DFT results

## strontium gallium neptunium bromide (SrGa2NpBr8) (space group P2/m, monoclinic)
r2SCAN+rVV10 results
nearest neighbours (Np–Br): 2.71 Å
nearest neighbours (Ga–Br): 2.85 Å
nearest neighbours (Sr–Br): 3.01 Å

## C13H20O6S (space group P-1, triclinic)
r2SCAN+rVV10 results
nearest neighbours (H–O): 0.97 Å
nearest neighbours (C–H): 1.09 Å
nearest neighbours (C–O): 1.22 Å
nearest neighbours (O–S): 1.45 Å
nearest neighbours (C–C): 1.51 Å

## rubidium sodium neptunium oxide (RbNaNpO4) (space group I4mm, tetragonal)
r²SCAN results
nearest neighbours (Np–O): 1.88 Å
nearest neighbours (Na–O): 2.56 Å
nearest neighbours (Rb–O): 2.74 Å

## potassium lutetium arsenide (K3LuAs2) (space group Ibam, orthorhombic)
r2SCAN+rVV10 results
nearest neighbours (Lu–As): 2.76 Å
nearest neighbours (K–As): 3.28 Å

## lanthanum nickel boride (LaNi3B) (space group Imma, orthorhombic)
r²SCAN results
nearest neighbours (Ni–B): 2.00 Å
nearest neighbours (La–B): 2.98 Å

## Rb3Ho(AsO4)2 (space group P-3m1, trigonal)
r²SCAN results
nearest neighbours (As–O): 1.65 Å
nearest neighbours (Ho–O): 2.23 Å
nearest neighbours (Rb–O): 2.69 Å

## silver zinc fluoride (Ag6Zn3F14) (space group P3, trigonal)
r²SCAN results
nearest neighbours (Zn–F): 1.87 Å
nearest neighbours (Ag–F): 2.30 Å

## Y3RhIr2Ga2Sn (space group Amm2)
r²SCAN results
nearest neighbours (Rh–Ga): 2.65 Å
nearest neighbours (Rh–Sn): 2.70 Å
nearest neighbours (Ir–Ga): 2.73 Å
nearest neighbours (Y–Rh): 2.83 Å
nearest neighbours (Y–Ir): 2.89 Å

## C4SBr4 (space group Pc, monoclinic)
r2SCAN+rVV10 results
nearest neighbours (C–C): 1.37 Å
nearest neighbours (C–S): 1.72 Å
nearest neighbours (C–Br): 1.86 Å

## KNa(O2)2 (space group P2/c)
r²SCAN results
nearest neighbours (O–O): 1.33 Å
nearest neighbours (Na–O): 2.44 Å
nearest neighbours (K–O): 2.69 Å

## silver copper rhenium oxide (AgCuRe2O8) (space group C2/m, monoclinic)
r2SCAN+rVV10 results
nearest neighbours (Re–O): 1.73 Å
nearest neighbours (Cu–O): 2.00 Å
nearest neighbours (Ag–O): 2.09 Å

## plutonium zirconium nitride (PuZr2N4) (space group Cmcm, orthorhombic)
r²SCAN results
nearest neighbours (Zr–N): 2.20 Å
nearest neighbours (Pu–N): 2.22 Å

## PrBC (space group P212121)
r²SCAN results
nearest neighbours (B–C): 1.46 Å
nearest neighbours (Pr–C): 2.57 Å

## scandium hafnium platinum silicide (ScHfPt4Si2) (space group Amm2, orthorhombic)
r²SCAN results
nearest neighbours (Pt–Si): 2.41 Å
nearest neighbours (Hf–Si): 2.75 Å
nearest neighbours (Sc–Si): 2.75 Å

## barium lanthanum copper sulfide (BaLaCuS3) (space group Pnma, orthorhombic)
r2SCAN+rVV10 results
nearest neighbours (Cu–S): 2.33 Å
nearest neighbours (La–S): 2.85 Å
nearest neighbours (Ba–S): 3.17 Å

## palladium antimonide (Pd7Sb3) (space group C2/m, monoclinic)
r²SCAN results
nearest neighbours (Pd–Sb): 2.63 Å

## Mg3Cu2AgIn3 (space group P-62m)
r²SCAN results
nearest neighbours (Mg–Cu): 2.75 Å
nearest neighbours (Mg–Ag): 2.78 Å
nearest neighbours (Cu–In): 2.92 Å

## potassium yttrium bismuth telluride (K2YBiTe4) (space group P2/m, monoclinic)
r2SCAN+rVV10 results
nearest neighbours (Y–Te): 3.10 Å
nearest neighbours (Bi–Te): 3.14 Å
nearest neighbours (K–Te): 3.47 Å

## C22H30N4O12Zn3 (space group P-1, triclinic)
r2SCAN+rVV10 results
nearest neighbours (H–C): 1.08 Å
nearest neighbours (C–O): 1.23 Å
nearest neighbours (N–C): 1.34 Å
nearest neighbours (Zn–O): 1.94 Å

## Cr2Ti3V(PO4)6 (space group P1, triclinic)
r2SCAN+U results
nearest neighbours (P–O): 1.50 Å
nearest neighbours (Ti–O): 1.86 Å
nearest neighbours (V–O): 1.94 Å
nearest neighbours (Cr–O): 2.11 Å

## NaAgSrI4 (space group Imma)
r2SCAN+rVV10 results
nearest neighbours (Ag–I): 2.80 Å
nearest neighbours (Na–I): 3.17 Å
nearest neighbours (Sr–I): 3.25 Å

## cesium zinc indium bromide (CsZnIn2Br5) (space group I4/mcm, tetragonal)
r2SCAN+rVV10 results
nearest neighbours (Zn–Br): 2.41 Å
nearest neighbours (In–Br): 3.26 Å
nearest neighbours (Cs–Br): 3.67 Å

## Sc-Fe-Sn compound ScFe4Sn (space group F-43m, cubic)
r²SCAN results
nearest neighbours (Fe–Fe): 2.49 Å
nearest neighbours (Sc–Fe): 2.94 Å
nearest neighbours (Fe–Sn): 2.95 Å

## hafnium zirconium tantalum germanide (HfZrTa2Ge2) (space group I4mm, tetragonal)
r²SCAN results
nearest neighbours (Ta–Ta): 2.73 Å
nearest neighbours (Ta–Ge): 2.77 Å
nearest neighbours (Zr–Ge): 2.79 Å
nearest neighbours (Hf–Ge): 2.80 Å